Computed values

With r2SCAN+rVV10, we obtain for a (001)-oriented Ge₅Sn surface (P2₁/m) (slab thickness 10.1 Å, H-passivated) (remark: doubtful: it includes the strain energy of another functional's geometry) a surface energy referenced to the bulk and molecular H₂ of 0.408 J m⁻².

With DFT-LDA, we obtain for HgSe₂Sn (R3m) a computed minimum direct band gap of 0.463 eV.

Calculations on gallium on the gold site (GaAu) (11-fold site) in Au₂CoIn₂ (P3m1) (1 out of 12) with SOGGA yield an electronic density of states near the Fermi level (within about 0.4 eV) of 0.790 states/eV per atom and a largest local magnetic moment (spin contribution) of 1.192 μB.

With DFT-LDA, we obtain for a neutral platinum vacancy defect (VPt) (next to 12 Pt) in CoPt₄ (I4/mmm) (25-atom supercell) an electronic density of states near the Fermi level (within about 0.4 eV) of 1.327 states/eV per atom, a spin polarisation of the electronic states near the Fermi level of -18.85 %, a net magnetic moment of the simulation cell (spin only) of 13.46 μB and a largest local magnetic moment (spin contribution) of 1.892 μB.